Simulation summary

compound; symmetry; case; functional; substitution energy [eV]
Mn4RuCo3; No. 47; silver atom occupying a ruthenium lattice site, 1 out of 4; r2SCAN meta-GGA; 0.9
YSc2In3N6; Pmmm; As substituting for N (next to 4 In and 2 Sc), 1 in 24; PET-OMat-S+D3(BJ) (machine-learned potential); 2.9